Simulation summary

monoclinic AgV2P3O11 (C2/c)
functional: r2SCAN+U
44 component of the elastic stiffness tensor in Voigt notation: 82.8 GPa
55 component of the elastic stiffness tensor in Voigt notation: 54.5 GPa
66 component of the elastic stiffness tensor in Voigt notation: 36.9 GPa
15 component of the elastic stiffness tensor in Voigt notation: -3.3 GPa
25 component of the elastic stiffness tensor in Voigt notation: -11.1 GPa
35 component of the elastic stiffness tensor in Voigt notation: -16.9 GPa

monoclinic RuLa2CaC4 (C2/m)
functional: r2SCAN
44 component of the elastic stiffness tensor in Voigt notation: 62.3 GPa
55 component of the elastic stiffness tensor in Voigt notation: 40.2 GPa
66 component of the elastic stiffness tensor in Voigt notation: 16.1 GPa
15 component of the elastic stiffness tensor in Voigt notation: -39.2 GPa
25 component of the elastic stiffness tensor in Voigt notation: 11.2 GPa
35 component of the elastic stiffness tensor in Voigt notation: 22.1 GPa

NbWPt6 (P-6m2)
functional: r2SCAN
11 component of the elastic stiffness tensor in Voigt notation: 475 GPa
12 component of the elastic stiffness tensor in Voigt notation: 210 GPa
13 component of the elastic stiffness tensor in Voigt notation: 190 GPa
33 component of the elastic stiffness tensor in Voigt notation: 453 GPa
44 component of the elastic stiffness tensor in Voigt notation: 84.3 GPa

triclinic ZnCa2F8 (P-1)
functional: r2SCAN
24 component of the elastic stiffness tensor in Voigt notation: 6.3 GPa
25 component of the elastic stiffness tensor in Voigt notation: -0.3 GPa
26 component of the elastic stiffness tensor in Voigt notation: -9.8 GPa
34 component of the elastic stiffness tensor in Voigt notation: -8.8 GPa
35 component of the elastic stiffness tensor in Voigt notation: -9.2 GPa
36 component of the elastic stiffness tensor in Voigt notation: -4.4 GPa

tetragonal SnCu4Sr2As3 (P-4m2)
functional: r2SCAN
11 component of the elastic stiffness tensor in Voigt notation: 118 GPa
12 component of the elastic stiffness tensor in Voigt notation: 55.3 GPa
13 component of the elastic stiffness tensor in Voigt notation: 58.3 GPa
33 component of the elastic stiffness tensor in Voigt notation: 126 GPa
44 component of the elastic stiffness tensor in Voigt notation: 40.8 GPa
66 component of the elastic stiffness tensor in Voigt notation: 41.1 GPa

La2Mg3Rh2 (C2/m)
functional: r2SCAN
11 component of the elastic stiffness tensor in Voigt notation: 81.1 GPa
12 component of the elastic stiffness tensor in Voigt notation: 57.2 GPa
13 component of the elastic stiffness tensor in Voigt notation: 40.9 GPa
22 component of the elastic stiffness tensor in Voigt notation: 87.0 GPa
23 component of the elastic stiffness tensor in Voigt notation: 61.1 GPa
33 component of the elastic stiffness tensor in Voigt notation: 78.8 GPa

monoclinic RuCa2SbO6 (P21/c)
functional: r2SCAN
44 component of the elastic stiffness tensor in Voigt notation: 85.3 GPa
55 component of the elastic stiffness tensor in Voigt notation: 63.3 GPa
66 component of the elastic stiffness tensor in Voigt notation: 81.6 GPa
15 component of the elastic stiffness tensor in Voigt notation: 3.2 GPa
25 component of the elastic stiffness tensor in Voigt notation: -5.4 GPa
35 component of the elastic stiffness tensor in Voigt notation: 19.9 GPa

BaAu2 (P6/mmm)
functional: r2SCAN
11 component of the elastic stiffness tensor in Voigt notation: 94.1 GPa
12 component of the elastic stiffness tensor in Voigt notation: 64.7 GPa
13 component of the elastic stiffness tensor in Voigt notation: 33.3 GPa
33 component of the elastic stiffness tensor in Voigt notation: 51.9 GPa
44 component of the elastic stiffness tensor in Voigt notation: 21.6 GPa

orthorhombic Sc4C2P (Cmcm)
functional: r2SCAN
44 component of the elastic stiffness tensor in Voigt notation: 76.9 GPa
55 component of the elastic stiffness tensor in Voigt notation: 92.2 GPa
66 component of the elastic stiffness tensor in Voigt notation: 102 GPa

hexagonal InHfMg (P63/mmc)
functional: r2SCAN
11 component of the elastic stiffness tensor in Voigt notation: 159 GPa
12 component of the elastic stiffness tensor in Voigt notation: 54.1 GPa
13 component of the elastic stiffness tensor in Voigt notation: 42.1 GPa
33 component of the elastic stiffness tensor in Voigt notation: 186 GPa
44 component of the elastic stiffness tensor in Voigt notation: 68.4 GPa

orthorhombic Bi3Sn2In2 (Cmmm)
functional: r2SCAN+rVV10
remark: elastically unstable
11 component of the elastic stiffness tensor in Voigt notation: 60.8 GPa
12 component of the elastic stiffness tensor in Voigt notation: 38.1 GPa
13 component of the elastic stiffness tensor in Voigt notation: 35.8 GPa
22 component of the elastic stiffness tensor in Voigt notation: 58.8 GPa
23 component of the elastic stiffness tensor in Voigt notation: 35.5 GPa
33 component of the elastic stiffness tensor in Voigt notation: 87.3 GPa

orthorhombic SnRhAuSe3 (Cmcm)
functional: r2SCAN
44 component of the elastic stiffness tensor in Voigt notation: 17.0 GPa
55 component of the elastic stiffness tensor in Voigt notation: 27.2 GPa
66 component of the elastic stiffness tensor in Voigt notation: 16.2 GPa

triclinic VO2 (vanadium dioxide) (P-1)
functional: r2SCAN+U
44 component of the elastic stiffness tensor in Voigt notation: 73.5 GPa
55 component of the elastic stiffness tensor in Voigt notation: 92.8 GPa
66 component of the elastic stiffness tensor in Voigt notation: 54.5 GPa
14 component of the elastic stiffness tensor in Voigt notation: 10.9 GPa
15 component of the elastic stiffness tensor in Voigt notation: -1.1 GPa
16 component of the elastic stiffness tensor in Voigt notation: 30.0 GPa

Ti2TaAl (Cmcm)
functional: r2SCAN
11 component of the elastic stiffness tensor in Voigt notation: 213 GPa
12 component of the elastic stiffness tensor in Voigt notation: 104 GPa
13 component of the elastic stiffness tensor in Voigt notation: 95.1 GPa
22 component of the elastic stiffness tensor in Voigt notation: 239 GPa
23 component of the elastic stiffness tensor in Voigt notation: 77.6 GPa
33 component of the elastic stiffness tensor in Voigt notation: 274 GPa

triclinic V5MgO10 (P1)
functional: r2SCAN+U
24 component of the elastic stiffness tensor in Voigt notation: 2.3 GPa
25 component of the elastic stiffness tensor in Voigt notation: -4.0 GPa
26 component of the elastic stiffness tensor in Voigt notation: -26.1 GPa
34 component of the elastic stiffness tensor in Voigt notation: -4.5 GPa
35 component of the elastic stiffness tensor in Voigt notation: 6.1 GPa
36 component of the elastic stiffness tensor in Voigt notation: -18.3 GPa

monoclinic ZnSbF5 (C2/c)
functional: r2SCAN
44 component of the elastic stiffness tensor in Voigt notation: 18.4 GPa
55 component of the elastic stiffness tensor in Voigt notation: 41.0 GPa
66 component of the elastic stiffness tensor in Voigt notation: 3.7 GPa
15 component of the elastic stiffness tensor in Voigt notation: 29.3 GPa
25 component of the elastic stiffness tensor in Voigt notation: -8.5 GPa
35 component of the elastic stiffness tensor in Voigt notation: -4.9 GPa

rhombohedral RhAgS2 (R3m)
functional: r2SCAN
11 component of the elastic stiffness tensor in Voigt notation: 146 GPa
12 component of the elastic stiffness tensor in Voigt notation: 66.3 GPa
13 component of the elastic stiffness tensor in Voigt notation: 74.3 GPa
33 component of the elastic stiffness tensor in Voigt notation: 158 GPa
44 component of the elastic stiffness tensor in Voigt notation: 17.4 GPa
14 component of the elastic stiffness tensor in Voigt notation: 3.4 GPa

monoclinic Ga2Mg3Sr2 (C2/m)
functional: r2SCAN
46 component of the elastic stiffness tensor in Voigt notation: -4.5 GPa

monoclinic Al2Ni4LaCa2 (C2/m)
functional: r2SCAN
46 component of the elastic stiffness tensor in Voigt notation: 6.9 GPa

tetragonal PdNi2Si2 (P4/mbm)
functional: r2SCAN
11 component of the elastic stiffness tensor in Voigt notation: 330 GPa
12 component of the elastic stiffness tensor in Voigt notation: 143 GPa
13 component of the elastic stiffness tensor in Voigt notation: 160 GPa
33 component of the elastic stiffness tensor in Voigt notation: 253 GPa
44 component of the elastic stiffness tensor in Voigt notation: 65.3 GPa
66 component of the elastic stiffness tensor in Voigt notation: 96.2 GPa

orthorhombic RhZrSi (Pnma)
functional: r2SCAN
44 component of the elastic stiffness tensor in Voigt notation: 118 GPa
55 component of the elastic stiffness tensor in Voigt notation: 112 GPa
66 component of the elastic stiffness tensor in Voigt notation: 122 GPa

triclinic C12H9CdN3O4 (P-1)
functional: r2SCAN+rVV10
11 component of the elastic stiffness tensor in Voigt notation: 26.8 GPa
12 component of the elastic stiffness tensor in Voigt notation: 12.9 GPa
13 component of the elastic stiffness tensor in Voigt notation: 10.4 GPa
22 component of the elastic stiffness tensor in Voigt notation: 37.0 GPa
23 component of the elastic stiffness tensor in Voigt notation: 14.6 GPa
33 component of the elastic stiffness tensor in Voigt notation: 32.5 GPa

Sr5InAl8 (R-3m)
functional: r2SCAN
11 component of the elastic stiffness tensor in Voigt notation: 91.1 GPa
12 component of the elastic stiffness tensor in Voigt notation: 22.4 GPa
13 component of the elastic stiffness tensor in Voigt notation: 22.5 GPa
33 component of the elastic stiffness tensor in Voigt notation: 88.8 GPa
44 component of the elastic stiffness tensor in Voigt notation: 31.0 GPa
14 component of the elastic stiffness tensor in Voigt notation: 7.5 GPa

triclinic Zn2MnAs2O8 (P-1)
functional: r2SCAN+U
24 component of the elastic stiffness tensor in Voigt notation: -6.9 GPa
25 component of the elastic stiffness tensor in Voigt notation: 5.1 GPa
26 component of the elastic stiffness tensor in Voigt notation: -3.2 GPa
34 component of the elastic stiffness tensor in Voigt notation: 5.2 GPa
35 component of the elastic stiffness tensor in Voigt notation: 15.9 GPa
36 component of the elastic stiffness tensor in Voigt notation: -1.7 GPa